Compound & Space group & Functional & Enthalpy of formation [eV per atom] \\
\hline
Na$_2$Sr$_3$P$_4$ & No. 14 & r2SCAN+rVV10 & -1.02 \\